First-principles data

When the reaction [C4H9S]* + ZrCp(NMe2)3 → NMe2* + [C4H9S]Zr(C5H5)(NMe2)2 (ZrCp(NMe2)3 = (cyclopentadienyl)tris(dimethylamido)zirconium) at a full inhibitor layer of butanethiol (bound by BuSH + OH* → C4H9S* + H2O; 3.3 per nm²) on a-HfO$_{2}$ (6.7 OH/nm²) (1.19 nm² supercell, gas pressure 10 Pa) is calculated with transition-state theory on rev-vdW-DF2//r²SCAN+rVV10 (remark: not checked against measurements; from a constrained structure, not a true saddle; one patch of a glass that a learned potential made; with estimated vibrations), the activation energy for reaction out of the adsorbed state from the Arrhenius equation at 250 °C is 1.40 eV, the log10 k$_{fwd}$ (k$_{fwd}$ in s⁻¹, adsorbed reactant) at 250 °C is -3.8, the log k$_{b}$ (base 10, backward reaction, s⁻¹) at 250 °C is 2.9 and the log10 of the reaction probability at 250 °C is -17.4.

We ran rev-vdW-DF2//r²SCAN+rVV10 on the reaction Ru(tmm)(CO)3 → Ru(tmm)(CO)2* + CO (Ru(tmm)(CO)3 = tricarbonyl(trimethylenemethane)ruthenium) at a full inhibitor layer of ethanol (bound by EtOH + OH* → C2H5O* + H2O; 4.5 per nm²) on hydroxylated monoclinic ZrO2(-111), with 4.5 bridging OH per nm² (1.33 nm² cell) (remark: not checked against measurements; other bonds change too) and found that its ΔE, separated reactants → adsorbed products is 2.78 eV and its reaction energy from the separated reactants to the separated products is 1.88 eV.

When the reaction Mo(MeCp)(CO)2(NO) → Mo(MeCp)(CO)(NO)* + CO (Mo(MeCp)(CO)2(NO) = dicarbonyl(methylcyclopentadienyl)(nitrosyl)molybdenum) at a full inhibitor layer of (dimethylamino)trimethylsilane (bound by SiMe3(NMe2) + H* → SiC3H9* + C2H7N; 2.8 per nm²), less one molecule per cell, on amorphous SiO2 with 4.1 OH per nm² (1.45 nm² cell) is calculated with ωB97M-V//r²SCAN+rVV10 (remark: not checked against measurements; an unconfirmed saddle; one patch of a glass that a learned potential made; the slab has a lower form), the ΔE$_{TS}$ (vs. separated reactants) is 0.66 eV, the activation barrier relative to the adsorbed state is 1.45 eV and the inhibitor-induced shift in transition-state energy (inhibited minus uninhibited surface, each at its best site) is 0.15 eV.

When the reaction Ru(EtCp)2 → C14H17Ru* + H* (by C-H scission; Ru(EtCp)2 = bis(ethylcyclopentadienyl)ruthenium) at a full inhibitor layer of (dimethylamino)trimethylsilane (bound by SiMe3(NMe2) → SiC5H14N* + ½ H2; 2.0 per nm²), less one molecule per cell, on bare rhodium(111) (0.99 nm² periodic slab model) is calculated with rev-vdW-DF2//r²SCAN+rVV10 (remark: not checked against measurements; crowded by its periodic images; its electronic state is in doubt; r2SCAN+rVV10's magnetism here may be an artefact), the activation barrier relative to the adsorbed state is 0.67 eV.

We ran r²SCAN+rVV10 on the reaction Mo(C6H6)* + H2 → Mo(H2)* + C6H6 on amorphous WO3 with 4.1 OH per nm² (a model of tungsten's native oxide), carrying the product of Mo(C6H6)2 → Mo(C6H6)* + C6H6 (1.46 nm² periodic slab model) (remark: not checked against measurements; one patch of a glass that a learned potential made; the precursor's own reaction is doubtful; the reference surface relaxed to a lower form) and found that its reaction energy from the separated reactants to the separated products is 1.26 eV.

We ran transition-state theory on optB88-vdW//r²SCAN+rVV10 on the reaction O-H* + WCl5 → O-WCl4* + HCl on TiN(111) surface with a full O monolayer at bulk-continuation N sites, one in three O present as O-H (0.93 nm² supercell, gas pressure 10 Pa) (remark: r2SCAN+rVV10 missed its lab check on sticking probabilities; a lower path may exist; crowded by its periodic images; includes a surface proton's move; other bonds change too; the adsorbed molecule is an ion) and found that its log₁₀ of the net reaction rate per surface site (s⁻¹) at 150 °C, side reactions ignored is 1.0, its log₁₀ of the net reaction rate per surface site (s⁻¹) at 250 °C, side reactions ignored is 2.6, its log₁₀ of the net reaction rate per surface site (s⁻¹) at 350 °C, side reactions ignored is 2.1 and its log₁₀ of the net reaction rate per surface site (s⁻¹) at 450 °C, side reactions ignored is 1.7.

We ran rev-vdW-DF2//r²SCAN+rVV10 on the reaction O-H* + Ru(cymene)(chd) → O-Ru(chd)(cymene·H)* (Ru(cymene)(chd) = (1,3-cyclohexadiene)(p-cymene)ruthenium) on a-Ta$_{2}$O$_{5}$ (4.7 OH/nm²) (1.27 nm² periodic slab model) (remark: r2SCAN+rVV10 missed its lab check on barriers; a lower path may exist; one patch of a glass that a learned potential made; the slab has a lower form) and found that its activation barrier relative to the adsorbed state is 1.48 eV and its ΔE$_{TS}$ (vs. separated reactants) is 0.28 eV.

We ran transition-state theory on r²SCAN+rVV10 on the reaction [C5H7O2]* + Ru(PhEt)(Et-chd) → [C5H7O2]Ru(PhEt)* + Et-chd (Ru(PhEt)(Et-chd) = (1-ethyl-1,4-cyclohexadiene)(ethylbenzene)ruthenium) at a full inhibitor layer of acetylacetone (enol) (bound by Hacac + NH2* → C5H7O2* + NH3; 3.4 per nm²) on a-Si$_{3}$N$_{4}$ with 4.3 NH$_{2}$/nm² and 4.3 NH/nm² (1.16 nm² supercell, gas pressure 10 Pa) (remark: not checked against measurements; crowded by its periodic images; from a constrained structure, not a true saddle; its edge-sharing tetrahedra may be unusually reactive; one patch of a glass that a learned potential made; the products lie above the transition state; the slab has a lower form; with estimated vibrations) and found that its log₁₀ of the net reaction rate per surface site (s⁻¹) at 150 °C, side reactions ignored is -21.8, its log₁₀ of the net reaction rate per surface site (s⁻¹) at 250 °C, side reactions ignored is -16.8 and its log₁₀ of the net reaction rate per surface site (s⁻¹) at 350 °C, side reactions ignored is -13.4.

We ran rev-vdW-DF2//r²SCAN+rVV10 on H2 adsorbed on a full inhibitor layer of (diethylamino)trimethylsilane (bound by SiMe3(NEt2) → SiC7H18N* + ½ H2; 1.9 per nm²) on bare Ru(0001) (1.57 nm² cell) (remark: r2SCAN+rVV10 missed its lab check on layers' densities and losses; includes a rearrangement of the surface; the adsorbed molecule has a nearly broken bond) and found that its E$_{ads}$ of the molecule (negative = bound) is -0.01 eV.

When the reaction Ta(NtBu)(NMe2)3 → C10H26N4Ta* + H* (by C-H scission; Ta(NtBu)(NMe2)3 = (tert-butylimido)tris(dimethylamido)tantalum) at a full inhibitor layer of aniline (bound by aniline → C6H6N* + ½ H2; 5.4 per nm²), less one molecule per cell, on bare copper(111) (1.48 nm² supercell, gas pressure 10 Pa) is calculated with transition-state theory on rev-vdW-DF2//r²SCAN+rVV10 (remark: not checked against measurements; a product has no bond to the surface, and might desorb; with estimated vibrations), the log k$_{b}$ (base 10, backward reaction, s⁻¹) at 250 °C is 2.4.

We ran transition-state theory on rev-vdW-DF2//r²SCAN+rVV10 on the reaction O-H* + Hf(NEtMe)4 → O-Hf(NEtMe)3* + HNEtMe (Hf(NEtMe)4 = tetrakis(ethylmethylamido)hafnium) on disordered RuO$_{2}$ layer on Ru(0001), with 3.8 OH per nm² (a model of ruthenium's native oxide) (1.57 nm² supercell, gas pressure 10 Pa) (remark: this method missed its lab check on sticking probabilities; a lower path may exist; a lower, reacted state exists; a structure isn't fully relaxed; assumes that the by-product leaves before the product settles; its electronic state is in doubt; one patch of a glass that a learned potential made; with estimated vibrations) and found that its log k$_{b}$ (base 10, backward reaction, s⁻¹) at 250 °C is 7.8.

We ran r²SCAN+rVV10 on the reaction O-H* + Ru(EtCp)2 → O-Ru(EtCp)* + EtCpH (Ru(EtCp)2 = bis(ethylcyclopentadienyl)ruthenium) at a full inhibitor layer of ethanol (bound by EtOH + OH* → C2H5O* + H2O; 3.4 per nm²), less one molecule per cell, on amorphous MoO3 with 4.1 OH per nm² (a model of molybdenum's native oxide) (1.46 nm² cell) (remark: not checked against measurements; from a constrained structure, not a true saddle; one patch of a glass that a learned potential made) and found that its ΔE$_{TS}$ (vs. separated reactants) is 0.46 eV and its inhibitor-induced shift in transition-state energy (inhibited minus uninhibited surface, each at its best site) is 0.59 eV.

When bis(acetylacetonato)dioxomolybdenum adsorbed on a full inhibitor layer of acetylacetone (enol) (bound by Hacac + OH* → C5H7O2* + H2O; 3.6 per nm²) on a-Al$_{2}$O$_{3}$ (7.2 OH/nm²) (1.11 nm² periodic slab model) is calculated with transition-state theory on r²SCAN+rVV10 (remark: not checked against measurements; crowded by its periodic images; one patch of a glass that a learned potential made; the slab has a lower form; with estimated vibrations), the Arrhenius desorption activation energy of the intact molecule at 250 °C is 0.64 eV, the log10 of the pre-exponential factor for molecular desorption in s⁻¹ at 250 °C is 18.6, the 150 °C rate constant for desorption as the intact molecule, as log10(k/s⁻¹) is 10.9 and the 250 °C rate constant for desorption as the intact molecule, as log10(k/s⁻¹) is 12.4.

When the reaction WOCl4 → WOCl3* + Cl* at a full inhibitor layer of butanethiol (bound by BuSH → C4H9S* + ½ H2; 6.1 per nm²) on bare W(110) (1.48 nm² cell) is calculated with optB88-vdW//r²SCAN+rVV10 (remark: not checked against measurements; the inhibitors move aside, over an unknown barrier; the top may be a constrained point on the way into the layer; the top of the way in, as none of the reaction's own was located), the ΔE$_{TS}$ (vs. separated reactants) is 2.59 eV.

When tetrakis(dimethylamido)hafnium adsorbed on a full inhibitor layer of (dimethylamino)trimethylsilane (bound by SiMe3(NMe2) + H* → SiC3H9* + C2H7N; 2.5 per nm²), less one molecule per cell, on amorphous Si2N2O with 1.7 NH2, 3.4 OH and 3.4 NH per nm² (1.18 nm² cell) is calculated with r²SCAN+rVV10 (remark: not checked against measurements; one patch of a glass that a learned potential made; the slab has a lower form), the E$_{ads}$ of the molecule (negative = bound) is -0.83 eV.

When TiCl4 adsorbed on a full inhibitor layer of acetylacetone (enol) (bound by Hacac + OH* → C5H7O2* + H2O; 2.0 per nm²) on a-TiO$_{2}$ (4.1 OH/nm²) (1.46 nm² supercell, gas pressure 10 Pa) is calculated with transition-state theory on HSE06-D3(BJ)//r²SCAN+rVV10 (remark: not checked against measurements; one patch of a glass that a learned potential made; with estimated vibrations), the base-10 logarithm of the equilibrium fractional coverage of the intact adsorbate at 250 °C, without reactions is -0.1.

We ran RPBE//r²SCAN+rVV10 on the reaction Ru(PhEt)(Et-chd) → Ru(Et-chd)* + PhEt* (Ru(PhEt)(Et-chd) = (1-ethyl-1,4-cyclohexadiene)(ethylbenzene)ruthenium) on bare Co(0001) (1.47 nm² cell) (remark: not checked against measurements) and found that its ΔE, separated reactants → adsorbed products is 0.34 eV.

When the reaction MoO2Cl2 → MoO2Cl2* (in which the surface's Ge-Si bond parts) on H-terminated Si$_{0.5}$Ge$_{0.5}$(100)-(2×1) (one H per dimer atom) (1.22 nm² supercell, gas pressure 10 Pa) is calculated with transition-state theory on r²SCAN+rVV10 (remark: this method missed its lab check on sticking probabilities; a spin crossing wasn't calculated; one random arrangement of the alloy; with estimated vibrations), the log₁₀ of the Arrhenius prefactor for the surface reaction starting from the adsorbed state, in s⁻¹, at 250 °C is 12.3 and the log10 k$_{fwd}$ (k$_{fwd}$ in s⁻¹, adsorbed reactant) at 250 °C is 3.4.

We ran transition-state theory on HSE06-D3(BJ)//r²SCAN+rVV10 on the reaction SiCl4 → SiCl3* + Cl* on bare Si(100), with buckled dimers (p(2×2)) (1.18 nm² cell, gas at 10 Pa) (remark: r2SCAN+rVV10 missed its lab check on sticking probabilities; a lower path may exist; the path was followed in a higher electronic state) and found that its activation energy for reaction out of the adsorbed state from the Arrhenius equation at 250 °C is 0.34 eV.

When the reaction C8H20NSi* + H2 → SiMe2(nBu)(NMe2) + H* at a full inhibitor layer of butyl(dimethylamino)dimethylsilane (bound by SiMe2(nBu)(NMe2) → SiC8H20N* + ½ H2; 2.0 per nm²) on bare molybdenum(110) (1.54 nm² periodic slab model) is calculated with r²SCAN+rVV10 (remark: this method missed its lab check on layers' densities and losses; a barrierless path may exist; a higher saddle may lie on the way), the ΔE$_{TS}$ (vs. separated reactants) is -0.07 eV and the largest local barrier along the path, from an on-path minimum is 1.42 eV.

We ran transition-state theory on optB88-vdW//r²SCAN+rVV10 on MoO2Cl2 adsorbed on a full inhibitor layer of aniline (bound by aniline → C6H6N* + ½ H2; 4.3 per nm²) on bare (110) face of NiAl (0.92 nm² supercell, gas pressure 10 Pa) (remark: not checked against measurements; it binds more strongly between the inhibitors; rates may be too high at low temperature; with estimated vibrations) and found that its base-10 logarithm of the equilibrium fractional coverage of the intact adsorbate at 400 °C, without reactions is -9.8.

When methoxo(methyl)bis(methylcyclopentadienyl)hafnium adsorbed on OH-functionalized 4H-SiC(0001) with one group on each top-layer Si atom (0.98 nm² periodic slab model) is calculated with transition-state theory on rev-vdW-DF2//r²SCAN+rVV10 (remark: not checked against measurements; on the hexagonally stacked one of this polytype's two terraces), the 150 °C rate constant for desorption as the intact molecule, as log10(k/s⁻¹) is 11.7.

When H2O adsorbed on a full inhibitor layer of butylphosphonic acid (bound by BuPO3H2 → PC4H10O3* + H*; 2.8 per nm²) on wurtzite CoO(0001) with 5.7 bridging OH per nm² (a model of cobalt's native oxide) (1.40 nm² cell, gas at 10 Pa) is calculated with transition-state theory on optB88-vdW//r²SCAN+rVV10 (remark: r2SCAN+rVV10 missed its lab check on layers' densities and losses; includes a rearrangement of the surface; this method nearly closes the oxide's gap), the base-10 logarithm of the equilibrium fractional coverage of the intact adsorbate at 250 °C, without reactions is -7.3.

When the reaction C4H10O3P* → C4H9O3P + H* at a full inhibitor layer of butylphosphonic acid (bound by BuPO3H2 → PC4H10O3* + ½ H2; 4.8 per nm²) on bare platinum(111) (1.67 nm² periodic slab model) is calculated with transition-state theory on rev-vdW-DF2//r²SCAN+rVV10 (remark: r2SCAN+rVV10 missed its lab check on layers' densities and losses; other bonds change too; the reference surface relaxed to a lower form), the Arrhenius activation energy of the gaseous product's desorption step, 250 °C is 2.26 eV and the log10 of the desorption rate constant of the gaseous product in s⁻¹ at 250 °C is -0.5.